KH3Se2O6 (Pbcn): calculated and measured properties

Density: calculated: r2SCAN+rVV10 3.25 g/cm³ | expt.: 3.01 g/cm³ (I, 298 K); 3.08 g/cm³ (I, 298 K, X-ray)
Formation energy: calculated: optB88-vdW -1.126 eV/atom; HSEsol -1.113 eV/atom; r2SCAN+rVV10 -1.132 eV/atom; hybrid DFT (HSE06) -1.05 eV/atom; rev-vdW-DF2 -1.098 eV/atom; PBE0 -1.051 eV/atom; DFT (PBEsol) -1.126 eV/atom; LAK -1.125 eV/atom; MS2 -1.041 eV/atom; DFT (LDA) -1.318 eV/atom; r2SCAN+D3 -1.122 eV/atom; DFT (PBE) -1.053 eV/atom; optB86b-vdW -1.11 eV/atom; DFT (r2SCAN) -1.1 eV/atom | expt.: -1329.1 kJ/mol, or -1.1479 eV/atom (formation enthalpy, polycrystal, 298.15 K, solution calorimetry)
Band gap: calculated: HSE06+D3 6.28 eV; DFT (PBEsol) 4.55 eV; DD-r2SCANH with spin-orbit coupling, on the r2SCAN+rVV10 structure 7.99 eV; TASK, on the r2SCAN+rVV10 structure 5.82 eV; RPBE 4.85 eV; BEEF-vdW 4.69 eV; r2SCAN with spin-orbit coupling, on the r2SCAN+rVV10 structure 5.04 eV; DFT (LDA) 4.31 eV; vdW-DF3-opt2 4.36 eV; LAK, on the r2SCAN+rVV10 structure 5.13 eV; revPBE+D3 4.56 eV; B3LYP 6.67 eV; DFT (r2SCAN) 5.15 eV; hybrid DFT (HSE06) 6.44 eV | expt.: 4.9 eV (optical gap, single crystal, 298 K, approximate value, optical absorption edge); 4.88 eV (optical gap, single crystal, 293 K, optical absorption edge)